First-principles data

Calculations on the ledge along [1-210] characteristic of vicinal planes tilted towards (10-10) from the (10-11) face of Co (P6$_3$/mmc) ((40-43) vicinal slab, no reconstruction, step height 1 layer, terrace width 17.0 Å, short first interlayer spacing on the terrace, lowest-energy step-edge termination (PBEsol), minimum coordination number 8 at Co) with r2SCAN+rVV10 on rescaled PBEsol geometries (remark: such dipoles came out smaller than the few measured ones) yield a step-edge dipole p$_{step}$ per unit cell along the step (positive if the work function drops) of -0.013 D.